At the r2SCAN+rVV10 level, the etch step (*O)3Si(OCH3) + H2O(g) → (*O)3Si(OH) + CH3OH(g) (H2O replacing OCH3) on α-cristobalite SiO2(101) with 4.9 OCH3 per nm² (1.63 nm² cell) (remark: not checked against measurements) shows a reactant adsorption energy (negative if bound) of -0.48 eV, an overall reaction energy (isolated reactants to isolated products) of 0.13 eV, a reaction energy from separated reactants to separated products at the most favorable site found of 0.06 eV, a reaction energy from separated reactants to adsorbed products of -0.28 eV and a desorption energy E<sub>des</sub> of the volatile product of 0.41 eV.